Simulation summary

* mercury zinc sulfide HgZnS2 (Cm), p-type conduction: r²SCAN + spin-orbit coupling (remark: The undoped crystal's own electrons and holes change the coefficient by 10 μV/K or more up to 10¹⁸ per cm³ at 900 K, and the second set's often at heavier doping and lower temperature too. Those values hang on the gap, and on giving electrons and holes the same relaxation time. r2SCAN usually makes a gap too narrow. HSE06 gives these bands a gap of 1.52 eV) maximum S²σ/τ at 300 K 10 ×10¹⁰ W/(m K² s), maximum S²σ/τ at 600 K 32 ×10¹⁰ W/(m K² s), maximum S²σ/τ at 900 K 54 ×10¹⁰ W/(m K² s)